DFT results

crystal	space group	system	theory	remark	result
a-InGaZnO (In:Ga:Zn = 1:3:6)	-	Zn atom (neighbours O at 1.87, 1.96, 2.01 and 2.08 Å; nearest metal Zn at 2.93 Å; 3.71 Å from the defect) at interstitial H (charge 0; as H on metal; nearest metals Zn at 1.7 Å, Zn at 1.7 Å, Zn at 2.8 Å, Zn at 3.0 Å and Zn at 3.1 Å)	LAK on r2SCAN geometries	a learned potential made the glass; the structure isn't a minimum in HSE06; this form is never the stable one in HSE06	s-orbital spin population in the atom's PAW sphere -0.002 electrons; spin-up minus spin-down p occupancy of the atom's PAW sphere -0.003 electrons; atomic d spin population ρd within the PAW radius 0.005 electrons
a-Al₂O₃ with a surface OH coverage of 7.2 per nm²	-	reaction OH* + phenol → OPh* + H2O, 1.11 nm² cell	optB88-vdW//r2SCAN+rVV10	r2SCAN+rVV10 missed its lab check on barriers; one patch of a glass that a learned potential made; the slab has a lower form	transition-state level, with the zero of energy at the separated reactants -0.51 eV
gas-phase reaction Ti(NEt2)4 + H2S → Ti(NEt2)3(SH) + HNEt2	-	-	transition-state theory on r2SCAN-D4//PBE0-D3(BJ)	not checked against measurements; the barrier from the reactants' complex may be much higher	log10 of the pseudo-first-order rate coefficient (s⁻¹) at 200 °C under 100 Pa of the co-reactant 2.4; log10 of the pseudo-first-order rate coefficient (s⁻¹) at 300 °C under 100 Pa of the co-reactant 2.3; log10 of the pseudo-first-order rate coefficient (s⁻¹) at 400 °C under 100 Pa of the co-reactant 2.2
amorphous gallium zinc oxide with an atomic Ga:Zn ratio of 1:5	-	Zn atom (bonded to 4 O; 3.57 Å from the defect) at an O vacancy holding one H (charge -1; as H on metal; the missing O was bonded to 2 Ga and 1 Zn; nearest metals Ga at 1.7 Å, Zn at 1.8 Å, Ga at 2.5 Å, Zn at 3.1 Å and Zn at 3.3 Å)	r2SCAN	such values missed their lab check; a learned potential made the glass; metals trap two of the electrons, and in HSE06 such forms are almost never as stable as charge +1	⁶⁷Zn quadrupolar coupling constant C_Q 26.0 MHz; asymmetry parameter of the nuclear quadrupole interaction 0.30
amorphous SiO₂ surface with 4.1 OH nm⁻²	-	etch step (*O)3Si(OH) + H2O(g) → (*O)2Si(OH)2 + *OH (H2O breaking the Si-O back bond), at a site where one Si atom starts bonded to O at 1.60, O at 1.63, O at 1.64, O at 1.64 Å, 1.45 nm² cell	r2SCAN+rVV10	not checked against measurements; one patch of a glass that a learned potential made; one site of one small amorphous model; the surface is metastable, as it has a lower form	binding energy of the reactant on the surface before reaction (negative if bound) -0.66 eV; E(product) − E(separated reactants) -0.93 eV; ΔE_rxn (separated reactants → product, most favourable site found) -1.20 eV
an N dangling bond (backed by two Al and one Ga) near the interface of SiO2 on the polar faces of Al0.25Ga0.75N	-	0.8 Å into the Al0.25Ga0.75N from interface 2, the N face, (000-1), of Al0.25Ga0.75N against SiO2, total charge 0, reaction: N• + H2 → N-H + H	r2SCAN+rVV10	one path at one site in one model; not checked against measurements	IS energy referenced to the separated reactants, neutral dangling bond and gas-phase H₂ 0.49 eV; energy at the top of the minimum-energy path relative to the unreacted neutral dangling bond and isolated H₂ 0.54 eV; EFS − E(DB⁰) − E(H₂, gas) -0.02 eV; reaction energy from isolated reactants to isolated products -0.14 eV
interstitial F in a metal/insulator/metal stack of amorphous SiO₂ between Ru(0001) electrodes, with 1.1 more O per nm²	-	3.5 Å inside the electrode from interface 2, 10.5×10¹³ per cm²	PBEsol	one site in one model; only its sign was checked against measurements	change in the barrier to electrons at the gate electrode (positive when the effective work function goes up) -0.03 eV
gas-phase silylation Ir(EtCp)(chd) + SiH4 → Ir(SiH3)(chd) + EtCpH	-	EtCpH: 1-ethylcyclopentadiene, chd: 1,3-cyclohexadiene	r2SCAN-D4//ωB97X-D3(BJ)	not checked against measurements; the saddle lies below the separated products; part of the path wasn't followed, so the barrier may be higher	enthalpy of activation at 298 K (singlet pathway, from separated reactants) 84.0 kJ/mol
monoclinic HfO₂	-	N_O–C_O center, charge +2, at a 3-fold site of O, C1 symmetry, local vibrational mode: the only one, mainly a stretch of N-C	r2SCAN	its lab check passed, but had no case like this	harmonic frequency 1716 cm-1; harmonic vibrational frequency with the defect's ¹⁴N replaced by ¹⁵N 1690 cm-1; vibrational frequency in the harmonic approximation with the defect's C labelled as ¹³C rather than ¹²C 1679 cm-1
LuOs3B2	P6/mmm	r2SCAN structure	LAK + Boltzmann transport with a constant mean free path	the same calculation in r2SCAN missed its lab check; the mean Hall coefficient's sign depends on the scattering that is assumed	effective carrier density derived from the magnitude of the averaged Hall coefficient at 295 K 8.84 ×10²² cm⁻³; μH(295 K) per nm of mean free path 0.559 cm²/(V s)
Ti(NH₂)Cl₄(a) → TiCl₄(a) + NH₂(a), TiN(100), N/Ti termination	-	-	rev-vdW-DF2	this method puts whole depositions too far uphill	reaction energy for separately adsorbed reactants and products -0.01 eV
electron-impact dissociative attachment of SiClBr₂I gas forming SiClBrI and Br⁻	-	-	CCSD(T)//ωB97X-D3(BJ)	not checked against measurements	0 K thermochemical limit for the reaction 0.47 eV
vacuum-separated ZrO₂ (100) slab containing 8 cation planes and constructed from the non-centrosymmetric orthorhombic structure (space group Pca2_1)	-	polar axis c, bare	PBEsol on r2SCAN+rVV10 geometries	not checked against measurements	specific surface energy (mean of both faces) 1.46 J m-2; ΔE vs. bulk monoclinic (P21/c) 346.1 meV per cation; total energy of the corresponding bulk phase relative to the bulk m-phase (P21/c) 52.3 meV per cation; magnitude of the vacuum-level offset between the two faces 0.00 eV
the gas-phase reaction ZnBr2 → ZnBr + Br	-	-	ωB97M(2)//PBE0-D3(BJ)	-	bond dissociation enthalpy at 298 K 376.5 kJ/mol
vacuum-separated Hf₀.₅Zr₀.₅O₂ (110) slab containing 8 cation planes and constructed from the non-centrosymmetric orthorhombic structure (space group Pca2_1)	-	polar axis c, Hf and Zr in alternate planes, with 3 NH3 taken up on each face per 37 Å² cell	r2SCAN+rVV10	not checked against measurements	⟨q_Bader⟩ of surface O_3c -1.32 e; ⟨M–OH⟩ bond length for surface OH on 1 metal center 2.07 Å; average Bader charge per surface OH with 1 cation neighbor -0.72 e
gaseous WO(OH)	-	name: hydroxooxotungsten	CCSD(T)//ωB97X-D3(BJ)	not checked against measurements; a ground state's spin is unsure	EA_adiab 1.48 eV; vertical detachment energy (VDE) of the anion 1.53 eV
InGaZnO₄ (amorphous, quench rate = 270 K/ps)	-	O atom (bonded to 2 In, 1 Ga and 1 Zn at 2.04 to 2.16 Å), defect-free, quenched sample 1	LAK on r2SCAN geometries	such values missed their lab check; a learned potential made the glass	electric quadrupole coupling constant C_Q of the O-17 nucleus -1.76 MHz
gas-phase reaction RhCl₃ + HCOOH → Rh(HCOO)Cl₂ + HCl	-	-	CCSD(T)//ωB97X-D3(BJ)	the same calculation in ωB97M-V missed its lab check on activation energies; a ground state's spin is unsure; its basis overbinds saddles with such heavy atoms, so the barrier is probably too low	activation enthalpy ΔH‡ at 298 K for the triplet pathway from isolated reactants -12.6 kJ/mol
gas-phase addition Nb((CH3)3CN)(N(CH3)2)3 + H2 → NbH((CH3)3CNH)(N(CH3)2)3	-	-	PW6B95-D3(BJ)//ωB97X-D3(BJ)	not checked against measurements	enthalpy change from reactants to products at 298 K 35.5 kJ/mol
ZB GaAs	-	Bi_Ga	DD-RSH-CAM	-	maximum stable charge state 2 e; lowest stable net charge 0.00 e
an isolated pair of neutral P and Mo atoms	-	lowest electronic state found	scalar-relativistic r2SCAN	-	HOMO energy at 0.5 Å -3.63 eV; HOMO energy at 0.6 Å -3.72 eV; HOMO energy at 0.7 Å -3.28 eV; HOMO energy at 0.8 Å -3.31 eV; HOMO energy at 0.9 Å -3.50 eV; HOMO energy at 1 Å -3.75 eV
short-circuited V(001)/wurtzite Al₀.₆₇Sc₀.₃₃N(0001)/V(001) capacitor	-	8 cation planes thick, ordered alloy with zigzag chains of the rarer cation, bcc V strained to fit the film, single domain	HSE06 band edges on the r2SCAN+rVV10 line-up	this method missed its lab check; the electrode is strained by up to 5.4%; an interface reacted; a band edge is near the Fermi level in r2SCAN+rVV10, so carriers may spill into the film	electron Schottky barrier height with polarization pointing away from the interface 1.37 eV; EC − EF at the interface that the polarisation points towards 0.55 eV; Φp (P pointing away from the interface) 2.65 eV; depth of the valence-band maximum below the electrode Fermi level (P toward the interface) 3.47 eV
cubic Al₃Sc	Pm3̄m	substrate-free layer, 4.01 nm thick, parallel to the (111) plane, 17 atomic layers, 300 K, current along [10-1], by projection on atomic spheres	r2SCAN	-	ballistic conductance projected onto layer 7 from the top (Al + Sc), normalized to the total 6.0 %; ballistic conductance projected onto layer 8 from the top (Al + Sc), normalized to the total 6.4 %; ballistic conductance projected onto layer 9 from the top (Al + Sc), normalized to the total 6.5 %
gas-phase dissociative ionization e⁻ + EtCHO → C2H5 + HCO⁺ + 2 e⁻	-	parent molecule: propanal	ωB97M-V//ωB97X-D3(BJ)	-	0 K thermochemical limit for the reaction 11.74 eV
gas-phase reaction SiH3(NHiPr) → SiH3 + NHiPr	-	-	a collision-limit estimate on r2SCAN-D4//PBE0-D3(BJ)	not checked against measurements	upper bound on log10(k∞/s⁻¹) at 200 °C -22.0; upper bound on log10(k∞/s⁻¹) at 300 °C -14.9; upper bound on log10(k∞/s⁻¹) at 400 °C -9.9
3-layer stack of GaSe in AbbA CaaC AccA stacking	-	sites lettered from the bottom, anions in capitals	HSE06 on r2SCAN+rVV10 geometries	not checked against measurements	computed energy gap 2.25 eV
*CH₃CHCH₂ → *CH₃CHCH + *H over Rh(211)	-	-	harmonic transition-state theory on RPBE//rev-vdW-DF2	-	log10 of the forward rate coefficient in s⁻¹ at 200 °C 9.8; log10 of the forward rate coefficient in s⁻¹ at 300 °C 10.4; log10 of the forward rate coefficient in s⁻¹ at 400 °C 10.8; log10(k_rev/s⁻¹) at 300 °C, per site at unit coverages 8.7; log10 of the fraction of gas-phase collisions with the surface that lead to reaction at 300 °C -0.5
reaction CCCC* → 2 C2* on Si-terminated tetragonal MoSi₂(112)	-	-	harmonic transition-state theory on rev-vdW-DF2	this method missed its lab check on barriers; the saddle has no imaginary mode on a rigid slab; the surface itself rearranges; the barrier may be too low, as DFT didn't follow the whole path	log10 of the forward rate coefficient in s⁻¹ at 200 °C -5.1; log10 of the forward rate coefficient in s⁻¹ at 300 °C -1.7; log10 of the forward rate coefficient in s⁻¹ at 400 °C 0.6; log10(k_rev/s⁻¹) at 300 °C, per site at unit coverages 6.0
vapor-phase ligand metathesis of SiHCl₃ with BH₃ giving SiH₂Cl₂ and BH₂Cl	-	-	ωB97M-V//ωB97X-D3(BJ)	not checked against measurements	enthalpy change from reactants to products at 298 K -4.0 kJ/mol; Gibbs free energy of reaction at 100 °C and 1 bar -11.1 kJ/mol; Gibbs free energy of reaction at 200 °C and 1 bar -12.8 kJ/mol; Gibbs free energy of reaction at 300 °C and 1 bar -14.4 kJ/mol; Gibbs free energy of reaction at 400 °C and 1 bar -16.0 kJ/mol
pristine W(110)	-	surface W atom (bonded to 10 W, and to N of the adsorbate; 0.1 Å above the adsorbate-free surface's top heavy atom) beside reacted SiMe3(NHSiMe3) (split into C5H16NSi2 (on W) and CH3 (on W)), coverage 0.88 per nm²	PBEsol ΔSCF on r2SCAN+rVV10 geometries	its lab check passed, but had no case like this; other products may be lower	binding energy Eb of the tungsten 4f7/2 level with respect to the Fermi energy after calibration to one experimental line 31.32 eV; W 4f7/2 core-level shift with respect to the substrate line -0.07 eV
polar Pca2₁ HfO₂ with cation-site fractions of 3.12% Sc and 3.12% Ta	-	stress-free, one quasi-random Hf30ScTaO64 cell, uniform polarization reversal through the tetragonal structure	HSE06 on r2SCAN+rVV10 geometries	not checked against measurements	barrier height for polarization switching 78.1 meV per formula unit
amorphous indium zinc oxide with an atomic In:Zn ratio of 1:3	-	In atom (bonded to 6 O; 3.25 Å from the defect) at interstitial H (charge +1; as a hydroxyl; nearest metals Zn at 2.4 Å, Zn at 2.5 Å, Zn at 2.5 Å, Zn at 2.5 Å and In at 2.6 Å)	r2SCAN	not checked against measurements; a learned potential made the glass; without the cell's charged background, about 0.2 eV higher per unit of positive charge; with the core hole its sign may differ	initial-state indium 1s core-electron binding energy minus its mean value in the film without defects -0.12 eV; ΔEB(In 1s, initial state) with respect to the same site in the defect-free cell -0.01 eV